Computed values

We ran r2SCAN on the P_Si-F_i associate in 4H-SiC (4H structure, charge state 0, at the silicon site coordinated by 4 carbon atoms at 1.88 to 1.89 Å) (remark: such values missed their lab check) and found that its C 1s binding-energy shift from the defect-free crystal in the initial-state approximation (average of 2 atoms 1.6 Å from the defect center) is 0.66 eV, its Si 2p binding-energy shift from the defect-free crystal in the initial-state approximation (average of 2 atoms 2.2 Å from the defect center) is 0.29 eV, its C 1s initial-state CLS (binding-energy scale, perfect-crystal reference) of one atom at a distance of 2.5 Å from the defect centre is -0.44 eV, its Si 2p initial-state CLS (binding-energy scale, perfect-crystal reference) of one atom at a distance of 2.5 Å from the defect centre is 0.15 eV, its Si 2p initial-state CLS (binding-energy scale, perfect-crystal reference) of one atom at a distance of 2.6 Å from the defect centre is 0.17 eV and its C 1s initial-state CLS (binding-energy scale, perfect-crystal reference) of one atom at a distance of 2.6 Å from the defect centre is 0.86 eV.